CoRh5 in #123 (ε_[001] = -1%, uniaxial) was studied in DFT-r2SCAN, where its net moment equals 0.00 μB per atom. InPd2Mn in #225 (biaxial ε_∥ = +2%, (001) plane) was studied in DFT-HSE06, where its net moment equals 1.18 μB per atom. FeCr3Ta2 in #166 was studied in DFT-PBEsol, where its net moment equals 0.26 μB per atom. Ni6SnFe in #123 was studied in DFT-r2SCAN, where its net moment equals 0.71 μB per atom. Ni5Li in #155 (ferromagnetic order) was studied in TM, where its net moment equals 0.46 μB per atom. Within DFT (LDA), Ni3Pt2Co2 in #12 is found to have a net moment of 0.86 μB per atom. Co2B in #140 (biaxial ε_∥ = -1.2%, (001) plane) was studied in DFT-HSE06, where its net moment equals 0.96 μB per atom. Experiment gives unstrained Co2B (I4/mcm) a saturation moment per atom of 0.507 μB (printed per 3d atom). Within HSE06+D3(BJ), VTi2S4Te2 in #156 is found to have a net moment of 0.12 μB per atom.